compound & symmetry & system & method & remark & electronic density of states near the Fermi level (within about 0.4 eV) [states/eV per atom] \\
\hline
monoclinic CaSb$_{2}$ (calcium diantimonide) & P2$_{1}$/m, no. 11 & $\mathrm{Ga_{Sb}}$ defect (6-fold site), 1 of 16 replaced & r²SCAN & - & 0.201 \\
TaWN2 & Pmm2 & O substituting for N (next to 4 Ta and 2 W), 25% O & GGA-PBEsol & - & 0.516 \\
fluorite-type cobalt disilicide & - & - & AM05 & - & 0.367 \\
NbMoC2 & P-3m1 & - & DFT-LDA & - & 0.630 \\
K & Im-3m & La substituting for K, 1 in 32 & GGA-PBE & doubtful & 1.276 \\
trigonal Sn$_{2}$S$_{2}$SeTe & P3m1, no. 156 & $\mathrm{Se_{S}}$ (q = 0) defect (site 1 of 4), calculated in a cell of 36 atoms & DFT-LDA & - & 0.269 \\
rhombohedral SiSn & R$\bar{3}$m, no. 166 & - & GGA-PBE & doubtful & 0.208 \\
orthorhombic Ba$_{2}$GeSi & Amm2, no. 38 & $\mathrm{Ba_{i}}$ (q = 0) defect, calculated in a cell of 28 atoms & GGA-PBEsol & - & 0.475 \\
monoclinic ZrTiN$_{2}$ & Pm, no. 6 & $\mathrm{Mo_{Ti}}$ defect (site 1 of 3), 1 of 6 replaced & r²SCAN & - & 0.395 \\
LiInTaNbN4 & F222 & - & WC & - & 0.294 \\
trigonal GaB$_{5}$N$_{5}$P & P3m1, no. 156 & $\mathrm{v_{B}}$ (q = 0) defect (site 1 of 5), calculated in a cell of 48 atoms & GFN1-xTB (tight binding) & doubtful: it relaxed to a cell whose proportions differ from the given one's by over 8% & 0.326 \\
hexagonal WNbTe4 & P-6m2, hexagonal & neutral Nb self-interstitial (Nb_i), 24-atom cell & GGA-PBE & - & 0.490 \\